Calculated properties

[r2SCAN] Ni2Si (Pnma), He trapped at a vacancy of Si, He next to 10 Ni (remark: not checked against measurements): interstitial He–vacancy binding energy without zero-point correction (positive = attractive) = 2.68 eV, binding energy Eb between the vacancy and the He interstitial (zero-point vibrations included, positive if binding is favourable) = 2.72 eV
[PBEsol on rescaled r2SCAN geometries] Ru₂Al₃ (I4/mmm, No. 139), V_Al–He complex, energetically preferred Al site, 9 Al and 5 Ru in the coordination shell of He (remark: not checked against measurements): interstitial He–vacancy binding energy without zero-point correction (positive = attractive) = 2.50 eV, Eb(He–vacancy) for interstitial He (positive = bound, incl. r²SCAN ZPE) = 2.52 eV